Computed values

r²SCAN predicts that an unsupported nanowire of diameter 0.84 nm with its axis along [110], made of tetragonal Ta2Si (ditantalum silicide) [I4/mcm] (Ta20Si10 per period, 30 atoms in total) (remark: partly reconstructed from the ideal cut; magnetic here, unlike the bulk, perhaps spuriously) has a mean bond-length relaxation (d_relaxed − d_ideal)/d_ideal from the ideal cut of -1.3 % and a maximum wire width measured from nucleus to nucleus of 7.4 angstrom.
r²SCAN gives an unsupported nanowire of diameter 1.01 nm with its axis along [100], made of tetragonal TiAl (titanium aluminide) [P4/mmm] (indices of the four-atom cell, 20 atoms per repeat, Al10Ti10) (remark: magnetic here, unlike the bulk, perhaps spuriously) a mean bond-length relaxation (d_relaxed − d_ideal)/d_ideal from the ideal cut of -1.6 % and a maximum wire width measured from nucleus to nucleus of 8.7 angstrom.
r²SCAN predicts that an unsupported nanowire of diameter 0.44 nm with its axis along [0001], made of trigonal Pd2Al3 [P-3m1] (Al3Pd2 per period, 5 atoms in total) has a mean bond-length relaxation (d_relaxed − d_ideal)/d_ideal from the ideal cut of -3.3 % and a maximum wire width measured from nucleus to nucleus of 2.6 angstrom.